DFT results

Compound & System & Functional & Remark & Y seg. energy vs. mid-slab position (favourable when negative) [eV per Y] \\
\hline
free-standing (-111) slab of monoclinic (P21/c) Hf0.5Zr0.5O2 with 6 cation layers & Hf and Zr in alternate planes, 2×1 cell, bare, doped with 2 Y for Hf and 1 O vacancy per 88 Å² cell, dopants in the second cation layer & PBEsol on r2SCAN+rVV10 geometries & the same calculation in r2SCAN+rVV10 missed its lab check; includes a move of the O vacancy to the surface & -0.272 \\